First-principles data

| formula | symmetry | system | theory | remark | result |
|---|---|---|---|---|---|
| 2×1-reconstructed (100) face of silicon with one hydrogen atom chemisorbed on every dimer atom | - | band of the Si-N stretch of N bonded to two C and Si (mixed with the motion of the slab's own bonds; one mode per cell) at the reacting site after the step Si-H* + Hf(NEtMe)4 → Si-NEtMe* + HfH(NEtMe)3, 1.2 nm² supercell | r2SCAN+rVV10 | the product may have lower forms | harmonic normal-mode frequency 686 cm⁻¹; harmonic wavenumber after deuteration (H → D) 623 cm⁻¹ |
| α-germanium | - | substitutional carbon atom, at the measured lattice, charge 0, Td symmetry, local vibrational mode: the only one, 3-fold degenerate | PBEsol | - | harmonic vibrational frequency (64-site supercell, single k-point) 515 cm⁻¹ |
| alpha-quartz SiO2 | P3221 | Al on Si's site next to C on O's site, charge +3, C1 symmetry, local vibrational mode: the only one, mainly a stretch of O-C | r2SCAN | its lab check passed, but had no case like this; the structure may be metastable in r2SCAN | mode frequency (harmonic) 2340 cm⁻¹; harmonic vibrational wavenumber after ¹²C → ¹³C isotopic substitution of the defect's C 2286 cm⁻¹; harmonic frequency ω with an O atom 1.12 Å away from the defect's C labeled as ¹⁸O instead of ¹⁶O 2286 cm⁻¹ |
| m-hafnia | - | beryllium-on-hafnium substitution, charge -2, C1 symmetry, local vibrational mode: the highest of 2 | PBEsol at r2SCAN's lattice | its lab check passed, but had no case like this | mode frequency (harmonic) 988 cm⁻¹ |
| 4H-silicon carbide | - | antisite silicon on the carbon sublattice, 4H polytype, charge 0, C3v symmetry, local vibrational mode: the 2nd highest of 2, 2-fold degenerate, in a phonon gap | RPBE at r2SCAN's lattice | its lab check passed, but had no case like this | mode frequency (harmonic) 662 cm⁻¹ |
| β-silicon nitride | - | carbon–carbon defect pair (C_Si–C_N), charge +2, C1 but nearly Cs symmetry, local vibrational mode: the highest of 3, shared by the defect's C and C | HSE06 at r2SCAN's lattice | - | mode frequency (harmonic) 1371 cm⁻¹ |
| alpha-Al2O3 | R-3c | N on O's site next to a vacancy of Al, charge +4, C1 symmetry, local vibrational mode: the 3rd highest of 3, mainly a stretch of O-N | HSE06 at r2SCAN's lattice | its lab check passed, but had no case like this | mode frequency (harmonic) 1079 cm⁻¹ |
| gaseous SbHF2⁻ | - | doublet, anion of: difluorohydridoantimony | ωB97X-D3(BJ) | - | harmonic vibrational frequency of mode 1 of 6 (ascending order) 88 cm⁻¹; harmonic vibrational frequency of mode 2 of 6 (ascending order) 170 cm⁻¹; harmonic vibrational frequency of mode 3 of 6 (ascending order) 378 cm⁻¹; harmonic vibrational frequency of mode 4 of 6 (ascending order) 407 cm⁻¹; harmonic vibrational frequency of mode 5 of 6 (ascending order) 838 cm⁻¹; harmonic vibrational frequency of mode 6 of 6 (ascending order) 1936 cm⁻¹ |
| 2H-aluminum nitride | - | hydrogen in an interstitial position, charge -1, C3v symmetry, local vibrational mode: the highest of 2, 2-fold degenerate | PBEsol at r2SCAN's lattice | - | mode frequency (harmonic) 1641 cm⁻¹ |
| gaseous MoF3 | - | name: molybdenum trifluoride | ωB97X-D3(BJ) | - | harmonic vibrational frequency of mode 1 of 6 (ascending order) 146 cm⁻¹; harmonic vibrational frequency of mode 2 of 6 (ascending order) 164 cm⁻¹; harmonic vibrational frequency of mode 3 of 6 (ascending order) 168 cm⁻¹; harmonic vibrational frequency of mode 4 of 6 (ascending order) 675 cm⁻¹; harmonic vibrational frequency of mode 5 of 6 (ascending order) 697 cm⁻¹; harmonic vibrational frequency of mode 6 of 6 (ascending order) 698 cm⁻¹ |
| monoclinic zirconium dioxide | P2₁/c | hydrogen–vacancy defect pair (Hᵢ–V_Zr), charge -3, C1 symmetry, local vibrational mode: the 2nd highest of 2, a bend or wag of H across its bond to O | RPBE at r2SCAN's lattice | the structure may be metastable in r2SCAN | mode frequency (harmonic) 981 cm⁻¹ |
| hydroxylated (010)-oriented β-Ga₂O₃ surface with 5.8 × 10¹⁴ terminal and 5.8 × 10¹⁴ bridging OH per cm² | - | band of the torsion of OH bonded to Ga (mixed with the skeletal bend at Ga bonded to four O; the lower in wavenumber of 2 such; 3 modes per cell), 1.4 nm² supercell | rev-vdW-DF2 | such values missed their lab check in r2SCAN+rVV10; less sure, as it couples to atoms that were held | ω_harm (intensity-weighted mean) 423 cm⁻¹ |